First-principles data

At the r²SCAN+rVV10 with HSE06 band edges level, an Al-site vacancy (V_Al) in monoclinic AlICl6 [P21, No. 4] shows a (+1/0) defect level above the top of the valence band of 0.58 eV, a (+1/0) defect level below the bottom of the conduction band of 2.84 eV, a (0/−1) defect level above the top of the valence band of 1.30 eV, a (0/−1) defect level below the bottom of the conduction band of 2.12 eV, a (−1/−2) defect level above the top of the valence band of 2.63 eV and a (−1/−2) defect level below the bottom of the conduction band of 0.79 eV.
According to r2SCAN, the (110) surface of tolovkite (IrSbS) [P213] (ending in S over Ir, from the bulk band edges) has a VBM depth below vacuum of 5.44 eV.
According to r2SCAN, the (111) surface of antiperovskite Mn3IrN [Pm-3m] (ending in N over Mn3Ir) has a WF of 5.34 eV.
According to r²SCAN with HSE06 band edges, a N-for-O substitution (N_O) in trigonal CsTa3O6(SeO3)2 [P-3m1, No. 164] (6i position, fractional coordinates 0.49, 0.51, 0.82) (remark: further charges may be stable) has a 0–0 transition energy for electron capture starting from charge state 0 of 2.59 eV, a Franck–Condon shift for electron capture at charge 0 of 1.27 eV, a mean phonon energy ħω for electron capture at q = 0 of 58 meV, a lower bound on the Huang–Rhys factor S for electron capture in charge state 0 of 21.8, a classical nonradiative multiphonon (NMP) barrier for electron capture in charge state 0 of 0.34 eV and a peak emission energy Eem for electron capture at charge 0 (if radiative) of 1.32 eV.